According to r2SCAN, CrON (space group No. 12) has a bulk modulus K of 256 GPa. At the r2SCAN level, AlIrMg$_{2}$ (space group No. 194) shows a bulk modulus K of 103 GPa. At the r2SCAN level, Mg$_{5}$Y (space group No. 123) shows a bulk modulus K of 41 GPa. At the r2SCAN+rVV10 level, C$_{28}$H$_{34}$CdN$_{6}$O$_{10}$ (space group No. 2) shows a bulk modulus K of 19 GPa. At the r2SCAN level, GaIrCoMn (space group No. 216) shows a bulk modulus K of 188 GPa. At the r2SCAN level, Y2MoRu3 (space group R-3m) shows a bulk modulus K of 165 GPa. According to r2SCAN, NaCl-type scandium monoxide has a bulk modulus K of 193 GPa. According to r2SCAN, Cs$_{2}$CrO$_{4}$ (cesium chromate) (space group No. 62) has a bulk modulus K of 25 GPa. According to r2SCAN, Mg$_{23}$La$_{6}$N (space group No. 225) has a bulk modulus K of 41 GPa. According to r2SCAN+rVV10, Tl$_{6}$SeS$_{2}$ (space group No. 157) has a bulk modulus K of 23 GPa. According to r2SCAN, Ti$_{3}$In$_{2}$S$_{8}$ (space group No. 12) has a bulk modulus K of 69 GPa. According to r2SCAN, Cr$_{5}$Mo (space group No. 65) has a bulk modulus K of 127 GPa.